Calculations on tetragonal NpMn₂Ge₂ (I4/mmm, #139) with PBE yield an enthalpy of formation of -0.2 eV/atom.
Calculations on tetragonal NdPt₂B₂C (I4/mmm, #139) with r2SCAN+rVV10 yield an enthalpy of formation of -0.7 eV/atom.
With r2SCAN0, we obtain for RbNaZrF6 (F-43m) an enthalpy of formation of -3.7 eV/atom.
Calculations on orthorhombic Gd₂MoO₆ (Ccce, #68) with PBE yield an enthalpy of formation of -2.9 eV/atom.
With r2SCAN, we obtain for orthorhombic SrLuCuSe₃ (Cmcm, #63) an enthalpy of formation of -1.8 eV/atom.
Calculations on tetragonal Li₂GdGaS₄ (I4̄2m, #121) with r2SCAN yield an enthalpy of formation of -1.5 eV/atom.
Calculations on cubic SrCaPd (F4̄3m, #216) with r2SCAN yield an enthalpy of formation of -0.4 eV/atom.
With r2SCANh, we obtain for rhombohedral MgCd₂TeO₆ (R3, #146) an enthalpy of formation of -1.6 eV/atom.
With r2SCAN, we obtain for monoclinic KAg₂BS₃ (P2/c, #13) an enthalpy of formation of -0.6 eV/atom.
With r2SCAN, we obtain for orthorhombic Cs₄CuAlTe₄ (I222, #23) an enthalpy of formation of -1.0 eV/atom.
With r2SCAN+U, we obtain for tetragonal Mn₂TiO₆ (P4₂/mnm, #136) an enthalpy of formation of -2.3 eV/atom.
Calculations on monoclinic RhGeS (P2₁/c, #14) with r2SCAN yield an enthalpy of formation of -0.6 eV/atom.
Calculations on hexagonal Sc₃Ti₂Si₃ (P6₃/mcm, #193) with PBE yield an enthalpy of formation of -0.8 eV/atom.
Calculations on orthorhombic Na₂MnCl₄ (Pbam, #55) with r2SCAN+rVV10 yield an enthalpy of formation of -1.9 eV/atom.
Calculations on Sn5Ge2As2Te10 (Cm) with r2SCAN+rVV10 yield an enthalpy of formation of -0.1 eV/atom.
With PBE, we obtain for CsKPd (Pnma) an enthalpy of formation of 0.1 eV/atom.
Measurements on V4O7 (P-1) find a formation enthalpy of -631 kcal/mol (298 K). With HSE06, we obtain for triclinic V₄O₇ (P1̄, #2) an enthalpy of formation of -2.7 eV/atom.
Calculations on LiLaPtSn (P63mc) with PBE yield an enthalpy of formation of -0.8 eV/atom.
Calculations on cubic VMnBe₄ (F4̄3m, #216) with PBE yield an enthalpy of formation of -0.3 eV/atom.
Calculations on cubic K₂CdPdF₆ (Fm3̄m, #225) with r2SCAN yield an enthalpy of formation of -2.4 eV/atom.
With r2SCAN+rVV10, we obtain for hexagonal Mn₂SbI (P6̄m2, #187) an enthalpy of formation of -0.2 eV/atom.
With r2SCAN, we obtain for hexagonal YAuSb (P6₃/mmc, #194) an enthalpy of formation of -1.0 eV/atom.
Calculations on KMo2Cl3F4 (C2) with r2SCAN yield an enthalpy of formation of -2.1 eV/atom.
Calculations on ScRe2 (P63/mmc) with r2SCAN yield an enthalpy of formation of -0.4 eV/atom.
With r2SCAN, we obtain for orthorhombic Sc₂MgGaSi (Pmc2₁, #26) an enthalpy of formation of -0.6 eV/atom.
With r2SCAN, we obtain for tetragonal TiFeCo₂ (P4/mmm, #123) an enthalpy of formation of -0.3 eV/atom.
Calculations on GdMg2N2 (P-3m1) with r2SCAN yield an enthalpy of formation of -0.9 eV/atom.
Calculations on Li2CaH4 (Cm) with r2SCAN yield an enthalpy of formation of -0.5 eV/atom.
Calculations on triclinic C₄H₈S₂ (P1̄, #2) with r2SCAN+rVV10 yield an enthalpy of formation of -0.1 eV/atom.
With HSEsol, we obtain for orthorhombic TlCdBr₃ (Pnma, #62) an enthalpy of formation of -1.0 eV/atom.
Experimentally, As2Te3 (C2/m) has a formation enthalpy of -0.0781 eV/atom (298 K). With rev-vdW-DF2, we obtain for monoclinic As₂Te₃ (Cm, #8) an enthalpy of formation of 0.1 eV/atom.
With r2SCAN, we obtain for BaIn2Te4 (I422) an enthalpy of formation of -1.0 eV/atom.